Crystal, Symmetry, Case, Functional, Remark, Result
BiSr2ScO6, No. 44, -, GGA-PBE, -, volume 14.4 Å³ per atom
Al3W, No. 139, -, GGA-PBE, -, volume 15.2 Å³ per atom
PtCoFe6, No. 123, (100)-plane biaxial strain: +0.8%, PET-OMat-S (machine-learned potential), -, "energy relative to the unstrained cell 1.520 meV/atom; mean in-plane stress, positive in tension 2.418 GPa"
AlNbTiC, No. 164, [1-100] axis strained uniaxially by +1.2%, LDA, -, volume 13.8 Å³ per atom
Zn6CdCaS8, No. 111, -, SevenNet-0 (machine-learned potential), -, shear modulus (Hill average) 20.87 GPa; Young's modulus (Hill average) 56.36 GPa; elastic constant C11 81.97 GPa; elastic constant C12 53.57 GPa; elastic constant C13 53.24 GPa; elastic constant C33 81.05 GPa
Al5Nb3, No. 47, -, PET-OMat-S (machine-learned potential), -, lowest optical phonon at the zone centre (negative if imaginary) 136.0 cm⁻¹
CuLiO, No. 67, -, GGA-PBE, -, calculated band gap 1.15 eV
MoVNbO8, No. 8, -, PET-OMat-S (machine-learned potential), -, volume 14.1 Å³ per atom
ordered Ga0.5Al0.5N, No. 156, "P3m1 chemical order, 12% hetero-pairs", LDA, doubtful: it includes the strain energy of another functional's geometry, energy relative to the P3m1 order with 25% unlike pairs -0.751 meV/atom
CoPdSi2, P21, -1.6% biaxial strain in the (001) plane, GGA-PBE, -, "density of states within about 0.2 eV of the Fermi level 0.432 states/eV per atom; energy relative to the unstrained cell 3.850 meV/atom; mean in-plane stress, positive in tension -2.949 GPa"
Ru2TaLi, No. 225, -, GGA-PBEsol, -, formation energy -0.12 eV per atom
NbSe2, -, 2D sheet, GGA-PBEsol, -, work function 5.57 eV